First-principles data

Q: What does DFT (r2SCAN) give for an O atom (bonded to 1 In, 2 Ga and 1 Zn at 1.89 to 2.23 Å) in non-crystalline InGaZnO4 formed by cooling at 3 kelvin per picosecond (quenched, defect-free, sample ID 3) (remark: such values missed their lab check; a learned potential made the glass)?
A: The NQCC C_Q for ¹⁷O is -2.88 MHz and the quadrupole asymmetry parameter η is 0.75.